Task: estimate the hybrid DFT (HSE06) result for a Ta(i) center in 4H-carborundum (4H phase, 0 charge state, spin-1/2 state, near-C_3v geometry).
Answer: total spin population on the C atoms 0.30 electrons, total spin population on the Si atoms 0.32 electrons and total spin population on the Ta atoms 0.38 electrons